{"compound": "monoclinic Mn₃O₁₃P₃", "space_group": "P2₁/m", "system": "(100) facet, outermost layer O, subsurface MnO₂", "method": "r2SCAN", "surface energy γ [J/m^2]": 0.50}
{"compound": "polar orthorhombic hafnium oxide", "space_group": "Pca2₁", "system": "yttrium–titanium complex (YHf–TiHf)", "method": "HSE06", "remark": "the host may rearrange around Ti_Hf–Y_Hf(+1); shallow levels aren't counted", "highest stable q [e]": 1}
{"compound": "monoclinic Cd₃SSe₂", "space_group": "Cc", "system": "sulfur monovacancy (VS), in the growth that favours it most", "method": "r2SCAN+rVV10 with HSE06 band edges", "remark": "further charges may be stable", "defect formation energy at the valence band maximum (q = +2) [eV]": -0.47, "defect formation energy at the valence band maximum (q = 0) [eV]": 1.37}
{"compound": "MgAl2O4 spinel", "space_group": "Fd-3m", "system": "N on O's site, in the growth that favours it most", "method": "r2SCAN with HSE06 band edges", "defect formation energy at mid-gap [eV]": 2.24}